First-principles data

CrNb4ZrC6 (P2/m), neutral antisite Zr on the Nb sublattice (site 2 of 2), 24-atom host supercell
functional: PBEsol+DMFT
remark: not the ground state
largest long-lived d-shell local moment in the paramagnetic state: 1.386 μB
maximum instantaneous local moment of a d shell: 2.281 μB

(100) Al4Ni2Co3Ru3 surface (P2/m), d_slab = 18.2 Å
functional: PBEsol+DMFT
largest long-lived d-shell local moment in the paramagnetic state: 0.715 μB
maximum instantaneous local moment of a d shell: 1.509 μB
effective mass enhancement: 1.677

MnFe2CoNi2 (P4/mmm), (110) surface, 6.9 Å film
functional: PBEsol+DMFT
largest long-lived d-shell local moment in the paramagnetic state: 3.917 μB
maximum instantaneous local moment of a d shell: 3.999 μB

Al3GaFe4 (Pmmm), Os replacing Fe (next to 8 Al), 1/16 substitution
functional: PBEsol+DMFT
largest long-lived d-shell local moment in the paramagnetic state: 0.803 μB
maximum instantaneous local moment of a d shell: 1.831 μB

Mo2WTi2Ta (P4/mmm)
functional: PBEsol+DMFT
largest long-lived d-shell local moment in the paramagnetic state: 0.145 μB
maximum instantaneous local moment of a d shell: 1.760 μB
effective mass enhancement: 1.103

VP4, thin (001)-oriented layer, ~8 Å thick, outermost P replaced by As
functional: PBEsol+DMFT
largest long-lived d-shell local moment in the paramagnetic state: 0.852 μB
maximum instantaneous local moment of a d shell: 2.035 μB
effective mass enhancement: 1.829

PtRh (R-3m)
functional: PBEsol+DMFT
largest long-lived d-shell local moment in the paramagnetic state: 0.205 μB
maximum instantaneous local moment of a d shell: 1.319 μB
effective mass enhancement: 1.157

Cr2Ti2HfN5 (R3m)
functional: PBEsol+DMFT
largest long-lived d-shell local moment in the paramagnetic state: 2.391 μB
maximum instantaneous local moment of a d shell: 2.744 μB